Ni₂Si in Pnma, random substitution of silicon by nickel, 12.0 per 100 lattice sites, i.e. 36% of the Si sublattice, ferromagnetic initialization; GGA-PBEsol (remark: a cell changed shape, which a film might not allow); typical Si–Si nearest-neighbor distance: 2.83 Å; typical distance d(Si–Ni) to the closest Ni atom: 2.32 Å; typical Ni–Ni nearest-neighbor distance: 2.40 Å
bare molybdenum (110) substrate, band of the C-H stretch of CH3 bonded to Mo and Si (the lower in wavenumber of 2 such; 2 modes per cell) at the reacting site before the step Cl* + SiMe3* → SiMe3Cl (earlier: SiMe3Cl dissociates at its bond to Cl), computational cell 1.1 nm² in area; r2SCAN+rVV10; average interatomic distance in the bonds that stretch: 1.128 Å; interatomic force constant along the bond axis, from the Cartesian Hessian: 20.8 eV/Å²